With HSE06 hybrid DFT, we obtain for ZrMo2Se4Te2 (space group Cm) (remark: doubtful: it includes the strain energy of another functional's geometry) a formation energy from the elements of -0.72 eV/atom.